Calculated properties

According to harmonic transition-state theory on r2SCAN+rVV10//rev-vdW-DF2, the reaction SiCl(CH3)3* → Si(CH3)3* + Cl* on Ir(111) (remark: the same calculation in rev-vdW-DF2 missed its lab check on barriers) has a log10 of the forward rate constant in s⁻¹ (200 °C) of 3.2, a log10 of the forward rate constant in s⁻¹ (300 °C) of 4.7, a log10 of the forward rate constant in s⁻¹ (400 °C) of 5.8, a log10 of the backward rate constant in s⁻¹ (300 °C, per site at unit coverages) of -2.2 and a log10 of the reaction probability per collision from the gas (300 °C) of -4.4. According to harmonic transition-state theory on RPBE//rev-vdW-DF2, the reaction CHNC* → CH* + CN* on Ni-terminated δ-Ni2Si(100) (axes b < a < c) has a log10 of the forward rate constant in s⁻¹ (200 °C) of 4.3, a log10 of the forward rate constant in s⁻¹ (300 °C) of 5.8, a log10 of the forward rate constant in s⁻¹ (400 °C) of 6.9 and a log10 of the backward rate constant in s⁻¹ (300 °C, per site at unit coverages) of 1.7. According to harmonic transition-state theory on rev-vdW-DF2, the reaction Al(CH3)I2* → AlI2* + CH3* on Al-terminated Al3Ti(110) (remark: this method missed its lab check on barriers) has a log10 of the forward rate constant in s⁻¹ (200 °C) of 9.1, a log10 of the forward rate constant in s⁻¹ (300 °C) of 9.6, a log10 of the forward rate constant in s⁻¹ (400 °C) of 10.0, a log10 of the backward rate constant in s⁻¹ (300 °C, per site at unit coverages) of 11.1 and a log10 of the reaction probability per collision from the gas (300 °C) of 0.0. According to harmonic transition-state theory on r2SCAN+rVV10//rev-vdW-DF2, the formation of SiHOC(CH3)(CHC(CH3)(O))* and H* from SiH2OC(CH3)(CHC(CH3)(O))* on the PtSi(011) surface terminated by Si atoms (axes chosen so that b < a < c) (remark: the same calculation in rev-vdW-DF2 missed its lab check on barriers; an earlier saddle may be higher; no saddle was found on the path) has a log10 of the forward rate constant in s⁻¹ (200 °C) of 13.0, a log10 of the forward rate constant in s⁻¹ (300 °C) of 13.1, a log10 of the forward rate constant in s⁻¹ (400 °C) of 13.1 and a log10 of the backward rate constant in s⁻¹ (300 °C, per site at unit coverages) of 6.5. At the harmonic transition-state theory on r2SCAN+rVV10//rev-vdW-DF2 level, SiHN(C(CH3)(NCH3))(CH3)* → Me-amd* + SiH* on the Ru/Si-terminated (110) surface of CsCl-type RuSi (Me-amd: N,N'-dimethylacetamidinate) (remark: the same calculation in rev-vdW-DF2 missed its lab check on barriers) shows a log10 of the forward rate constant in s⁻¹ (200 °C) of 7.6, a log10 of the forward rate constant in s⁻¹ (300 °C) of 8.4, a log10 of the forward rate constant in s⁻¹ (400 °C) of 9.0 and a log10 of the backward rate constant in s⁻¹ (300 °C, per site at unit coverages) of 9.6. According to harmonic transition-state theory on r2SCAN+rVV10//rev-vdW-DF2, MoCl4* → MoCl3* + Cl* on Mo(110) already carrying 23.2 × 10¹⁴ B adatoms/cm² (slab area 1.12 × 10⁻¹⁴ cm² per cell) (remark: the same calculation in rev-vdW-DF2 missed its lab check on clean surfaces' barriers; an adsorbed state may be short-lived; the barrier may be too low, as DFT didn't follow the whole path; may be too fast, as any rise to the separated fragments isn't counted) has a log10 of the forward rate constant in s⁻¹ (200 °C) of 3.0, a log10 of the forward rate constant in s⁻¹ (300 °C) of 4.8 and a log10 of the forward rate constant in s⁻¹ (400 °C) of 6.1. According to harmonic transition-state theory on optB88-vdW//rev-vdW-DF2, decomposition of adsorbed RuCl(CO)2 to adsorbed RuCl(CO) and adsorbed CO on the Ru(0001) surface (remark: the same calculation in rev-vdW-DF2 missed its lab check on barriers) has a log10 of the forward rate constant in s⁻¹ (200 °C) of 11.6, a log10 of the forward rate constant in s⁻¹ (300 °C) of 11.8, a log10 of the forward rate constant in s⁻¹ (400 °C) of 12.0 and a log10 of the backward rate constant in s⁻¹ (300 °C, per site at unit coverages) of 7.3. According to harmonic transition-state theory on optB88-vdW//rev-vdW-DF2, surface decomposition of SiCl2F* to SiCl2* + F* on the Si termination of tetragonal-phase WSi2(112) (remark: the same calculation in rev-vdW-DF2 missed its lab check on barriers) has a log10 of the forward rate constant in s⁻¹ (200 °C) of 3.1, a log10 of the forward rate constant in s⁻¹ (300 °C) of 4.7, a log10 of the forward rate constant in s⁻¹ (400 °C) of 5.8 and a log10 of the backward rate constant in s⁻¹ (300 °C, per site at unit coverages) of 3.0. At the harmonic transition-state theory on rev-vdW-DF2 level, SiCl2F2(ads) → SiClF2(ads) + Cl(ads) on Si-terminated CoSi2(111) (remark: this method missed its lab check on barriers) shows a log10 of the forward rate constant in s⁻¹ (200 °C) of 1.2, a log10 of the forward rate constant in s⁻¹ (300 °C) of 3.1, a log10 of the forward rate constant in s⁻¹ (400 °C) of 4.5, a log10 of the backward rate constant in s⁻¹ (300 °C, per site at unit coverages) of -3.2 and a log10 of the reaction probability per collision from the gas (300 °C) of -10.5. At the harmonic transition-state theory on r2SCAN+rVV10//rev-vdW-DF2 level, CCO* dissociation into CO* and C* on Rh(211) (remark: the same calculation in rev-vdW-DF2 missed its lab check on barriers; the slab's lower magnetic state isn't used) shows a log10 of the forward rate constant in s⁻¹ (200 °C) of 8.5, a log10 of the forward rate constant in s⁻¹ (300 °C) of 9.4, a log10 of the forward rate constant in s⁻¹ (400 °C) of 10.0 and a log10 of the backward rate constant in s⁻¹ (300 °C, per site at unit coverages) of -0.5. At the harmonic transition-state theory on RPBE//rev-vdW-DF2 level, the splitting of adsorbed Ta(NH2)Cl3 into adsorbed Ta(NH)Cl3 and one hydrogen adatom on the nitrogen-terminated (10-11) plane of epsilon-phase TaN (remark: the saddle is mainly another motion than the bond's breaking; further bonds break past the saddle) shows a log10 of the forward rate constant in s⁻¹ (200 °C) of 3.1, a log10 of the forward rate constant in s⁻¹ (300 °C) of 4.8, a log10 of the forward rate constant in s⁻¹ (400 °C) of 6.0 and a log10 of the backward rate constant in s⁻¹ (300 °C, per site at unit coverages) of -6.5. At the harmonic transition-state theory on optB88-vdW//rev-vdW-DF2 level, the reaction Al(CH3CH(CH2)CH3)2(N(CH3)2)* → Al(CH3CH(CH2)CH3)(N(CH3)2)* + CH3CH(CH2)CH3* on Al/Sc-terminated Al3Sc(111) (remark: the same calculation in rev-vdW-DF2 missed its lab check on barriers) shows a log10 of the forward rate constant in s⁻¹ (200 °C) of 7.0, a log10 of the forward rate constant in s⁻¹ (300 °C) of 8.1, a log10 of the forward rate constant in s⁻¹ (400 °C) of 8.8, a log10 of the backward rate constant in s⁻¹ (300 °C, per site at unit coverages) of 6.6 and a log10 of the reaction probability per collision from the gas (300 °C) of 0.0. At the harmonic transition-state theory on rev-vdW-DF2 level, breakdown of CH3NCH2CHN(CH2)CH3 already adsorbed on Ni/Si-terminated NiSi(111) into CH3NCH2CH* and CH3NCH2* (remark: this method missed its lab check on barriers) shows a log10 of the forward rate constant in s⁻¹ (200 °C) of 4.7, a log10 of the forward rate constant in s⁻¹ (300 °C) of 6.4, a log10 of the forward rate constant in s⁻¹ (400 °C) of 7.5 and a log10 of the backward rate constant in s⁻¹ (300 °C, per site at unit coverages) of -7.2. According to harmonic transition-state theory on rev-vdW-DF2, Al(CH3)* + H* → Al* + CH4* on the Al-terminated RuAl(100) surface (remark: this method missed its lab check on barriers; a lower minimum lies just before the saddle) has a log10 of the forward rate constant in s⁻¹ (200 °C, per site at unit coverages) of -1.7, a log10 of the forward rate constant in s⁻¹ (300 °C, per site at unit coverages) of 1.0 and a log10 of the forward rate constant in s⁻¹ (400 °C, per site at unit coverages) of 2.8. According to harmonic transition-state theory on optB88-vdW//rev-vdW-DF2, N(CH3)2 loss from Si(CH3)3(N(CH3)2)* to give Si(CH3)3* + N(CH3)2* on tungsten (110) (remark: the same calculation in rev-vdW-DF2 missed its lab check on barriers; only an estimate, as no saddle converged) has a log10 of the forward rate constant in s⁻¹ (200 °C) of 4.4, a log10 of the forward rate constant in s⁻¹ (300 °C) of 5.8, a log10 of the forward rate constant in s⁻¹ (400 °C) of 6.7, a log10 of the backward rate constant in s⁻¹ (300 °C, per site at unit coverages) of -2.7 and a log10 of the reaction probability per collision from the gas (300 °C) of -2.8. At the harmonic transition-state theory on RPBE//rev-vdW-DF2 level, breakdown of CH3NC(CH3)NC already adsorbed on Al/Rh-terminated RhAl(110) into CH3CNCH3* and CN* shows a log10 of the forward rate constant in s⁻¹ (200 °C) of -0.9, a log10 of the forward rate constant in s⁻¹ (300 °C) of 1.4 and a log10 of the forward rate constant in s⁻¹ (400 °C) of 3.0. According to harmonic transition-state theory on RPBE//rev-vdW-DF2, the reaction SiF2CH3* → CH3* + SiF2* on Si-terminated C49-TiSi2(021) (axes a < c < b) has a log10 of the forward rate constant in s⁻¹ (200 °C) of -0.9, a log10 of the forward rate constant in s⁻¹ (300 °C) of 1.4, a log10 of the forward rate constant in s⁻¹ (400 °C) of 3.1 and a log10 of the backward rate constant in s⁻¹ (300 °C, per site at unit coverages) of 1.5. At the harmonic transition-state theory on RPBE//rev-vdW-DF2 level, the reaction Mo(N(CH3)2)3(NH3)* → Mo(N(CH3)2)3* + NH3* on Mo/N-terminated β-Mo2N(001) shows a log10 of the forward rate constant in s⁻¹ (200 °C) of 10.3, a log10 of the forward rate constant in s⁻¹ (300 °C) of 10.8 and a log10 of the forward rate constant in s⁻¹ (400 °C) of 11.2. At the harmonic transition-state theory on RPBE//rev-vdW-DF2 level, *NH3 + *O → *NH2 + *OH on Ni(111) (remark: a lower minimum lies just before the saddle) shows a log10 of the forward rate constant in s⁻¹ (200 °C, per site at unit coverages) of 2.4, a log10 of the forward rate constant in s⁻¹ (300 °C, per site at unit coverages) of 4.3 and a log10 of the forward rate constant in s⁻¹ (400 °C, per site at unit coverages) of 5.6. At the harmonic transition-state theory on r2SCAN+rVV10//rev-vdW-DF2 level, the formation of SiH3SiH2* and HI* from Si2H6* and I* on the silicon-terminated TiSi(210) surface (indexed with b < c < a) (remark: the same calculation in rev-vdW-DF2 missed its lab check on barriers; an adsorbate has partly split; the barrier may be far too high, as the path may not begin at the reactant's lowest pose; only an estimate, as no saddle converged) shows a log10 of the forward rate constant in s⁻¹ (200 °C, per site at unit coverages) of -7.7, a log10 of the forward rate constant in s⁻¹ (300 °C, per site at unit coverages) of -3.8 and a log10 of the forward rate constant in s⁻¹ (400 °C, per site at unit coverages) of -1.1. At the harmonic transition-state theory on RPBE//rev-vdW-DF2 level, the reaction (CH3)3CN* → CH3C(CH2)(CH3)N* + H* on Si-terminated tetragonal MoSi2(112) precovered with 16.9 Si per nm² (1.24 nm² cell) (remark: the surface itself rearranges; the layer rearranges into a lower form than its reference; the layer has a lower arrangement that the search missed; counts from the reactant's rearranged layer) shows a log10 of the forward rate constant in s⁻¹ (200 °C) of -10.8, a log10 of the forward rate constant in s⁻¹ (300 °C) of -6.7, a log10 of the forward rate constant in s⁻¹ (400 °C) of -3.9 and a log10 of the backward rate constant in s⁻¹ (300 °C, per site at unit coverages) of -10.9. At the harmonic transition-state theory on RPBE//rev-vdW-DF2 level, the formation of surface-bound Al(acac) and one Cl adatom from Al(acac)Cl adsorbed on the Al/Ni-terminated (110) facet of NiAl (acac: acetylacetonate) shows a log10 of the forward rate constant in s⁻¹ (200 °C) of 7.0, a log10 of the forward rate constant in s⁻¹ (300 °C) of 8.2, a log10 of the forward rate constant in s⁻¹ (400 °C) of 9.0 and a log10 of the backward rate constant in s⁻¹ (300 °C, per site at unit coverages) of 13.1. At the harmonic transition-state theory on optB88-vdW//rev-vdW-DF2 level, Al(CH3)2F* decomposition to Al(CH3)F* + CH3* on an Al-terminated γ-TiAl(110) slab (remark: the same calculation in rev-vdW-DF2 missed its lab check on barriers) shows a log10 of the forward rate constant in s⁻¹ (200 °C) of 12.1, a log10 of the forward rate constant in s⁻¹ (300 °C) of 12.2, a log10 of the forward rate constant in s⁻¹ (400 °C) of 12.3, a log10 of the backward rate constant in s⁻¹ (300 °C, per site at unit coverages) of 10.8 and a log10 of the reaction probability per collision from the gas (300 °C) of 0.0. According to harmonic transition-state theory on optB88-vdW//rev-vdW-DF2, CCHCHCHC* → CHCHCHC* + C* on Al-terminated θ-CuAl2(001) (remark: the same calculation in rev-vdW-DF2 missed its lab check on barriers) has a log10 of the forward rate constant in s⁻¹ (200 °C) of -1.0, a log10 of the forward rate constant in s⁻¹ (300 °C) of 1.4, a log10 of the forward rate constant in s⁻¹ (400 °C) of 3.1 and a log10 of the backward rate constant in s⁻¹ (300 °C, per site at unit coverages) of 7.3.